Q: What does optB88-vdW//r²SCAN+rVV10 give for a full inhibitor layer of butanethiol (bound by BuSH + OH* → C4H9S* + H2O) on hydroxylated monoclinic HfO2(-111), with 2.3 terminal OH and 2.3 bridging OH per nm² (1.31 nm² cell, 3.8 molecules per nm²) (remark: r2SCAN+rVV10 missed its lab check on layers' densities and losses; the full layer is unfavourable at 200 °C and 100 Pa)?
A: The mean ΔE_rxn per molecule is -0.23 eV.